With scalar-relativistic PBE0, we obtain for the Mn + Au system (two neutral atoms in free space) (lowest state found, E(AB) − E(A) − E(B)) (remark: not checked against measurements) a potential energy of interaction with the atoms 0.3 Å apart of 10825.7 eV, a potential energy of interaction with the atoms 0.35 Å apart of 7178.9 eV, a potential energy of interaction with the atoms 0.4 Å apart of 4873.5 eV, a potential energy of interaction with the atoms 0.45 Å apart of 3421.4 eV, a potential energy of interaction with the atoms 0.5 Å apart of 2470.3 eV and a potential energy of interaction with the atoms 0.6 Å apart of 1343.2 eV.

With scalar-relativistic Hartree-Fock, we obtain for the W + Pt system (two neutral atoms in free space) (lowest state found, E(AB) − E(A) − E(B)) (remark: not checked against measurements) a potential energy of interaction with the atoms 1 Å apart of 300.3 eV.

With scalar-relativistic ωB97M-V, we obtain for the Ni + W system (two neutral atoms in free space) (lowest state found, E(AB) − E(A) − E(B)) (remark: not checked against measurements; lacks spin-orbit coupling, which matters here) a potential energy of interaction with the atoms 1.6 Å apart of 4.957 eV, a potential energy of interaction with the atoms 1.8 Å apart of 0.670 eV and a potential energy of interaction with the atoms 2 Å apart of -0.884 eV.

With scalar-relativistic MP2, we obtain for the H + Ag system (two neutral atoms in free space) (lowest state found, E(AB) − E(A) − E(B)) (remark: not checked against measurements) a potential energy of interaction with the atoms 0.05 Å apart of 8839.0 eV, a potential energy of interaction with the atoms 0.07 Å apart of 5520.9 eV, a potential energy of interaction with the atoms 0.1 Å apart of 3212.8 eV, a potential energy of interaction with the atoms 0.125 Å apart of 2218.8 eV, a potential energy of interaction with the atoms 0.15 Å apart of 1609.7 eV and a potential energy of interaction with the atoms 0.2 Å apart of 947.3 eV.

With scalar-relativistic MP2, we obtain for the Ni + Se system (two neutral atoms in free space) (lowest state found, E(AB) − E(A) − E(B)) (remark: not checked against measurements) a potential energy of interaction with the atoms 1.3 Å apart of 18.95 eV, a potential energy of interaction with the atoms 1.4 Å apart of 10.15 eV, a potential energy of interaction with the atoms 1.5 Å apart of 4.727 eV and a potential energy of interaction with the atoms 1.6 Å apart of 1.678 eV.

Calculations on the He + Ru system (two neutral atoms in free space) (lowest state found, E(AB) − E(A) − E(B)) with scalar-relativistic MP2 (remark: not checked against measurements) yield a potential energy of interaction with the atoms 0.35 Å apart of 553.9 eV, a potential energy of interaction with the atoms 0.4 Å apart of 393.7 eV, a potential energy of interaction with the atoms 0.45 Å apart of 283.3 eV, a potential energy of interaction with the atoms 0.5 Å apart of 206.7 eV, a potential energy of interaction with the atoms 0.6 Å apart of 114.8 eV and a potential energy of interaction with the atoms 0.7 Å apart of 66.95 eV.

Calculations on the Ru + Lu system (two neutral atoms in free space) (lowest state found, E(AB) − E(A) − E(B)) with scalar-relativistic CCSD(T) (remark: not checked against measurements) yield a potential energy of interaction with the atoms 0.5 Å apart of 3487.7 eV, a potential energy of interaction with the atoms 0.9 Å apart of 348.7 eV, a potential energy of interaction with the atoms 1 Å apart of 205.4 eV, a potential energy of interaction with the atoms 1.1 Å apart of 122.1 eV, a potential energy of interaction with the atoms 1.2 Å apart of 72.44 eV and a potential energy of interaction with the atoms 1.3 Å apart of 42.22 eV.

With scalar-relativistic ωB97M-V, we obtain for the Ne + Bi system (two neutral atoms in free space) (lowest state found, E(AB) − E(A) − E(B)) (remark: not checked against measurements) a potential energy of interaction with the atoms 0.25 Å apart of 7995.9 eV, a potential energy of interaction with the atoms 0.3 Å apart of 5153.4 eV, a potential energy of interaction with the atoms 0.35 Å apart of 3489.0 eV, a potential energy of interaction with the atoms 0.4 Å apart of 2453.4 eV, a potential energy of interaction with the atoms 0.45 Å apart of 1766.8 eV and a potential energy of interaction with the atoms 0.5 Å apart of 1292.6 eV.

Calculations on the K + Ag system (two neutral atoms in free space) (lowest state found, E(AB) − E(A) − E(B)) with scalar-relativistic PBE0 (remark: not checked against measurements) yield a potential energy of interaction with the atoms 0.25 Å apart of 9333.3 eV, a potential energy of interaction with the atoms 0.3 Å apart of 6232.0 eV, a potential energy of interaction with the atoms 0.35 Å apart of 4230.8 eV, a potential energy of interaction with the atoms 0.4 Å apart of 2956.3 eV, a potential energy of interaction with the atoms 0.45 Å apart of 2136.5 eV and a potential energy of interaction with the atoms 0.5 Å apart of 1584.4 eV.

Calculations on the Se + Xe system (two neutral atoms in free space) (lowest state found, E(AB) − E(A) − E(B)) with scalar-relativistic LDA (remark: not checked against measurements) yield a potential energy of interaction with the atoms 1.3 Å apart of 68.77 eV, a potential energy of interaction with the atoms 1.4 Å apart of 46.53 eV, a potential energy of interaction with the atoms 1.5 Å apart of 31.12 eV, a potential energy of interaction with the atoms 1.6 Å apart of 20.51 eV, a potential energy of interaction with the atoms 1.8 Å apart of 8.351 eV and a potential energy of interaction with the atoms 2 Å apart of 2.930 eV.

Calculations on the Rb + Tc system (two neutral atoms in free space) (lowest state found, E(AB) − E(A) − E(B)) with scalar-relativistic MP2 (remark: not checked against measurements) yield a potential energy of interaction with the atoms 0.45 Å apart of 3323.4 eV, a potential energy of interaction with the atoms 0.5 Å apart of 2368.1 eV, a potential energy of interaction with the atoms 0.6 Å apart of 1299.6 eV, a potential energy of interaction with the atoms 0.7 Å apart of 777.9 eV, a potential energy of interaction with the atoms 0.8 Å apart of 486.3 eV and a potential energy of interaction with the atoms 0.9 Å apart of 307.1 eV.

With scalar-relativistic ωB97M-V, we obtain for the Ca + Br system (two neutral atoms in free space) (lowest state found, E(AB) − E(A) − E(B)) (remark: not checked against measurements) a potential energy of interaction with the atoms 1.2 Å apart of 59.23 eV, a potential energy of interaction with the atoms 1.3 Å apart of 40.95 eV, a potential energy of interaction with the atoms 1.4 Å apart of 28.43 eV, a potential energy of interaction with the atoms 1.5 Å apart of 19.21 eV, a potential energy of interaction with the atoms 1.6 Å apart of 12.41 eV and a potential energy of interaction with the atoms 1.8 Å apart of 3.879 eV.